Calculations on MoO2* dissociation to MoO* + O* at the (111) surface of molybdenum with harmonic transition-state theory on RPBE//rev-vdW-DF2 yield a log10 of the forward rate constant in s⁻¹ (200 °C) of 3.4, a log10 of the forward rate constant in s⁻¹ (300 °C) of 5.1, a log10 of the forward rate constant in s⁻¹ (400 °C) of 6.3 and a log10 of the backward rate constant in s⁻¹ (300 °C, per site at unit coverages) of 8.4. Calculations on N2H4* dissociation to NH2NH* + H* at the (10-15) surface of ruthenium with harmonic transition-state theory on r2SCAN+rVV10//rev-vdW-DF2 (remark: the same calculation in rev-vdW-DF2 missed its lab check on barriers) yield a log10 of the forward rate constant in s⁻¹ (200 °C) of 7.3, a log10 of the forward rate constant in s⁻¹ (300 °C) of 8.3, a log10 of the forward rate constant in s⁻¹ (400 °C) of 9.1, a log10 of the backward rate constant in s⁻¹ (300 °C, per site at unit coverages) of 2.3 and a log10 of the reaction probability per collision from the gas (300 °C) of 0.0.